orthorhombic Li$_2$GeSeS$_2$ [Cmc2$_1$, no. 36] was studied in HSE06, where its calculated bandgap equals 3.22 eV.

hexagonal Sc$_5$Pd$_9$Si$_7$ [P$\bar{6}$, no. 174] was studied in r²SCAN, where its calculated bandgap equals 0.00 eV.

Within HSE06, monoclinic Ca$_2$CePuN$_4$ [P2/m, no. 10] is found to have a calculated bandgap of 1.41 eV.

Within r2SCAN+rVV10, monoclinic K$_2$UPuS$_4$ [P2/m, no. 10] is found to have a calculated bandgap of 0.00 eV.

Within HSE06, orthorhombic KNiUSe$_3$ [Cmcm, no. 63] is found to have a calculated bandgap of 1.54 eV.

Within r2SCAN+rVV10, monoclinic MgHF$_3$ [P2$_1$/m, no. 11] is found to have a calculated bandgap of 8.08 eV.

monoclinic Ca$_3$Pt$_4$Ga$_2$ [C2/m, no. 12] was studied in r²SCAN, where its calculated bandgap equals 0.00 eV.

Within HSE06, Ag3PS3 [R3c] is found to have a calculated bandgap of 2.06 eV.

monoclinic Y$_6$GeSe$_5$ [C2/m, no. 12] was studied in HSE06, where its calculated bandgap equals 0.00 eV.

Within r²SCAN, Ba2CaWN4 [Pbca] is found to have a calculated bandgap of 2.79 eV.

Na3MoF7 [Cm] was studied in HSE06, where its calculated bandgap equals 3.85 eV.

Within HSE06, monoclinic Ag$_3$Ni$_3$PtO$_8$ [C2/m, no. 12] is found to have a calculated bandgap of 0.00 eV.